At the DFT (PBEsol) level, a sheet of GeIn2Te4 (+0.75% biaxial strain in its plane) shows a DOS near EF (about ±0.2 eV) of 0.232 states/eV per atom, an energy relative to the unstrained structure of 0.870 meV/atom and an average in-plane stress (tensile positive) of 0.751 N/m.